Simulation summary

formula & system & functional & remark & length of its Hf-O bond to the surface (before the kick) [Å] & length of its Hf-Cl bond to the surface (before the kick) [Å] & length of its Cl-Hf bond to the surface (before the kick) [Å] & mean Hf-Cl bond length within the group (before the kick) [Å] & total Bader charge of the group (before the kick) [e] & Bader charge of the kicked Hf (before the kick) [e] \\
\hline
initially bare amorphous HfO2, then modified (O replaced by 2 Cl: 5.0 per nm²) & recoil ejection of HfCl4 from the surface, kick along the outward normal to the group HfCl4 as a whole with ligands that it shared with its neighbours, which has 1 Hf-O, 1 Hf-Cl and 1 Cl-Hf bonds to the surface and whose Hf lies 1.94 Å below the highest atom, 1.19 nm² cell at 0 K & r2SCAN & a learned potential made the glass & 2.24 & 2.72 & 2.48 & 2.39 & -0.01 & 2.38 \\